Computed values

C₂SiTi (P3m1, No. 156), P3m1 order with 38% unlike pairs
functional: r²SCAN
remark: doubtful: it includes the strain energy of another functional's geometry
ΔE relative to the P63mc configuration: -35.44 meV/atom

WTiC2 (P-6m2)
functional: PBE
remark: doubtful
density of states within about 0.2 eV of the Fermi energy: 0.387 states/eV per atom

AuFe₃ (Pm3̄m, No. 221)
functional: WC
remark: without LO-TO splitting
highest Γ-point phonon frequency: 278 cm^-1

Ge₂HfO₈Si (Cmmm, No. 65)
functional: MACE-MPA-0+D3(BJ) (machine-learned potential)
remark: without LO-TO splitting
highest Γ-point phonon frequency: 874 cm^-1

HfTa3C2O2 (P3m1)
functional: PBE
density of states within about 0.2 eV of the Fermi energy: 0.389 states/eV per atom

ordered Mg₀.₅Zn₀.₅Se (Cm, No. 8), -2.4% uniaxial strain along [001]
functional: HSE06@PBE
computed band gap: 2.77 eV

N₂NbZr (P4/mmm, No. 123), -1.5% biaxial strain in the (001) plane
functional: revPBE
density of states within about 0.2 eV of the Fermi energy: 0.433 states/eV per atom
average electron speed at the Fermi level: 8.461 10⁵ m/s
energy difference ΔE with respect to the unstrained lattice: 10.97 meV/atom
average in-plane stress (σxx + σyy)/2 (tensile > 0): -10.18 GPa

CdHg₅S₆ (Pm, No. 6)
functional: PBE
volume per atom: 26.7 Å³/atom

ScTi6Mo (P-6m2)
functional: r²SCAN+rVV10
remark: doubtful: it includes the strain energy of another functional's geometry
formation energy from the elements: 0.11 eV atom⁻¹

BGa₂InN₄ (P3m1, No. 156)
functional: GW (G0W0@PBEsol)
computed band gap: 1.76 eV

CaF2-type nickel disilicide
functional: MS2
density of states within about 0.2 eV of the Fermi energy: 0.296 states/eV per atom
average electron speed at the Fermi level: 6.305 10⁵ m/s

beta-tin(IV) nitride, +1.5% uniaxial strain along [11-20]
functional: PBE
c lattice constant: 3.466 angstrom
mass density: 5.675 g cm⁻³
average nearest-neighbor distance: 2.055 angstrom
shortest N–X distance (X in the first shell): 2.051 angstrom
maximum first-shell bond length around nitrogen: 2.083 angstrom
avg. transverse strain εT: -0.564 %
experiment: unstrained Sn3N4 (γ, spinel, Fd-3m): density = 7.42 g/cm³